DFT results

Mg$_2$SbAsTe$_4$Br$_2$ in Cm
functional: HSE06
formation energy per atom: -0.68 eV per atom

ordered Hf$_{1.5}$Zr$_{1.5}$Co$_2$Si$_3$ in Amm2
functional: r²SCAN
a: 12.80 Å
lattice parameter b: 3.815 Å
unit cell dimension c: 9.959 Å

TaGaBaO$_5$ in C2/c, (010) facet, 9.4 Å film
functional: HSE06
theoretical electronic band gap: 2.63 eV

HfCu$_2$S$_3$ in C2/m, (110) facet, 3.6 Å film
functional: HSE06
ionization potential (IP): 6.22 eV

Ir6Zn3Al2Ga in Cmmm
functional: OFR2
density of electronic states g(E) within roughly 0.4 eV on either side of the Fermi level: 0.278 states/eV per atom

ordered Mg$_{0.2}$Zn$_{0.8}$O in Immm, cadmium dopant on a zinc site (CdZn) (site 1 of 2), 1 in 20
functional: DD-r2SCANH
theoretical largest eigenvalue gap in the neighborhood of the Fermi level: 3.910 eV
theoretical occupied-unoccupied gap: 3.910 eV
experiment: Mg0.2Zn0.8O (alloy, wurtzite, P63mc): optical gap 3.75 eV (film, 300 K, nominal composition, Mg fraction 0.1725 by EDX, Tauc plot of absorption)

Cu$_4$Y$_3$Si$_2$ in C2/m
functional: HSE06
remark: doubtful: it includes the strain energy of another functional's geometry
formation energy per atom: -0.56 eV per atom

Ir$_2$La$_5$ in C2/c, (001) facet, 10.9 Å film
functional: MACE-MPA-0 (machine-learned potential)
γ$_{surf}$: 0.79 J/m2

1T-HfTe2 in P-3m1, sheet, 1 layer
functional: r2SCAN+D3(BJ)
work function: 4.77 eV

yttrium scandate in R$\bar{3}$, (10$\bar{1}$1) facet, 18.2 Å film
functional: r2SCAN+D3(BJ)-ATM
ionization potential (IP): 4.80 eV

GaCu$_2$Pt$_5$ in Pbam, (100) facet, 10.7 Å film
functional: r²SCAN
density of electronic states g(E) within roughly 0.2 eV on either side of the Fermi level: 0.683 states/eV per atom

Ru$_2$WSi, (110)-oriented slab, about 8 Å thick (on the ordered crystal's own axes), with Ni for the outermost Ru
functional: PBEsol
avg. NN distance r$_{NN}$: 2.403 Å
height difference Δz between the highest and lowest atoms: 6.251 Å
distance from a substituent to the closest unsubstituted atom of the slab: 2.249 Å

Mg2Hf3TiO10 in Cm
functional: PBEsol+DMFT
largest local d moment surviving at long times in the paramagnet: 0.000 μ_B
max. instantaneous d moment: 1.163 μ_B

alpha-PbO2-type germanium dioxide, platinum dopant on a germanium site (PtGe), 1 in 16
functional: PET-OMat-S (machine-learned potential)
energy of substitution: 3.51 eV

Cu$_5$Pt$_3$Co in Fmm2
functional: r²SCAN
V/N: 12.9 Å^3/atom

Ti3Pd in Pm-3n, Cd substituting for Pd, 1 in 8
functional: r²SCAN
energy of substitution: 1.37 eV

AlNi$_4$ in I4/m, (001) facet, 7.1 Å film
functional: rVV10
work function: 5.01 eV

Zn$_3$S$_2$Te in P3m1, (11$\bar{2}$0) facet, 7.9 Å film
functional: r2SCAN+rVV10+SOC
ionization potential (IP): 5.69 eV

InAg$_2$Se$_2$S in Cc
functional: r²SCAN
density of electronic states g(E) within roughly 0.4 eV on either side of the Fermi level: 0.522 states/eV per atom

Cu$_2$La$_3$ in I4/mmm, (101) facet, 10.7 Å film
functional: r²SCAN
density of electronic states g(E) within roughly 0.2 eV on either side of the Fermi level: 0.965 states/eV per atom

Ga4AlAs2Sb3 in Cm, neutral Al-on-Ga antisite (next to 4 Sb), 30-atom cell, from the pure elements
functional: r²SCAN
energy of formation: -0.04 eV

Ni$_3$PtCo in R3m, (11$\bar{2}$0) facet, 3.9 Å film
functional: PBEsol+DMFT
largest local d moment surviving at long times in the paramagnet: 1.614 μ_B
max. instantaneous d moment: 1.884 μ_B
quasiparticle mass enhancement factor m*/m$_b$: 3.719

AlCoMnB$_2$ in Amm2, (010) facet, 7.2 Å film
functional: r²SCAN
remark: doubtful: the cells may be in different spin or electronic states, so their differences needn't come from the stated change
γ$_{surf}$: 2.57 J/m2

FrCuAs in C2/m
functional: r²SCAN
a: 14.30 Å
lattice parameter b: 4.183 Å
unit cell dimension c: 6.887 Å
crystallographic density D$_x$: 6.141 g/cm^3
avg. NN distance r$_{NN}$: 2.752 Å
β (conventional cell): 108.4 °